crystal; space group; system; method; remark; result
layered LiRhO₂; -; -; GW (G0W0 from r2SCAN); -; "calculated maximum gap around the Fermi energy 3.002 eV; calculated E_gap (HOMO-LUMO) 3.002 eV"
Ba₂HfO₄; I4/mmm; vanadium replacing Hf, 1/5 substitution; DFT-PBEsol; doubtful; total spin magnetic moment of the cell 0.999 μ_B
Mn₂Fe₂Co₃Ni₉; Pmm2; Pd replacing Ni (site 9 of 9), x_Pd = 5.56%; DFT-r2SCAN; -; "average DOS within approximately ±0.4 eV of the Fermi level 0.548 states/eV per atom; spin polarization around the Fermi energy -46.40 %; maximum local spin moment 3.625 μ_B"
(101̄0)-oriented CaVGe₃ surface; P6₃/mmc; thickness t = 10.6 Å; DFT-PBEsol; -; average DOS within approximately ±0.2 eV of the Fermi level 0.367 states/eV per atom